At the r²SCAN+rVV10 level, an individual Pb atom on the (100) surface of Au (remark: this method missed its lab check on metal adatoms) shows an E_ads (vs. isolated atom, negative = bound) of -4.003 eV.
At the DFT-PBEsol level, a single Ta atom adsorbed on the Cu(100) surface at a biaxial tensile strain of 1.5% (remark: the same calculation in r2SCAN+rVV10 missed its lab check on metal adatoms; functionals disagree on its spin) shows an E_ads (vs. isolated atom, negative = bound) of -5.305 eV.
According to r²SCAN+rVV10, a single Co adatom on Mo(110) with 0.25 ML Ge substituted into the top layer (remark: this method missed its lab check on metal adatoms; the added element's arrangement is assumed) has an E_ads (vs. isolated atom, negative = bound) of -3.783 eV.
According to RPBE, a single Co adatom on Ir(111) with a quarter monolayer of C (remark: the same calculation in r2SCAN+rVV10 missed its lab check on metal adatoms; the added element's arrangement is assumed) has an E_ads (vs. isolated atom, negative = bound) of -5.423 eV.
At the DFT-PBEsol level, an individual Bi atom on the (111) surface of Al (remark: the same calculation in r2SCAN+rVV10 missed its lab check on metal adatoms) shows an E_ads (vs. isolated atom, negative = bound) of -3.237 eV.
At the r²SCAN+rVV10 level, a single Cr adatom on Si(111), with one F on each top Si atom (remark: this method missed its lab check on metal adatoms; an idealized termination) shows an E_ads (vs. isolated atom, negative = bound) of -1.285 eV.
According to r²SCAN+rVV10, an individual Si atom on the (100) surface of Rh (remark: not checked against measurements; the program warned about an electronic state) has an E_ads (vs. isolated atom, negative = bound) of -7.021 eV.
At the r²SCAN+rVV10 level, an individual N atom on the (100) surface of Pt (remark: not checked against measurements) shows an E_ads (vs. isolated atom, negative = bound) of -4.528 eV.
According to RPBE, a single In adatom on Ta(100) (remark: the same calculation in r2SCAN+rVV10 missed its lab check on metal adatoms) has an E_ads (vs. isolated atom, negative = bound) of -2.581 eV.